Computed values

Q: What does r²SCAN on r²SCAN+rVV10 geometries give for a substrate-free Hf0.5Zr0.5O2 film 5 cation layers thick, cut parallel to the (101) plane of the tetragonal P42/nmc crystal (cations ordered in alternating Hf and Zr planes, 2 H2O added to each face of the 45 Å² surface cell, Miller indices for a 3.6 × 3.6 × 5.2 Å cell) (remark: not checked against measurements)?
A: The bulk energy of the parent phase with respect to monoclinic P21/c bulk is 114.1 meV per cation.

Task: estimate the LDA on r²SCAN+rVV10 geometries result for a substrate-free ZrO2 film 8 cation layers thick, cut parallel to the (001) plane of the tetragonal P42/nmc crystal (top and bottom surfaces each with 2 H2O added per 26 Å², Miller indices of the 3.6 × 3.6 × 5.2 Å cell) (remark: not checked against measurements).
Answer: bulk energy of the parent phase with respect to monoclinic P21/c bulk 54.7 meV per cation

Task: estimate the one-shot HSE06 on r²SCAN+rVV10 orbitals and geometries result for a substrate-free HfO2 film 6 cation layers thick, cut parallel to the (001) plane of the tetragonal P42/nmc crystal (hkl in the 3.6 × 3.6 × 5.2 Å cell setting, NH-for-O substitution at 2 per 25 Å² on each face) (remark: not checked against measurements).
Answer: bulk energy of the parent phase with respect to monoclinic P21/c bulk 155.5 meV per cation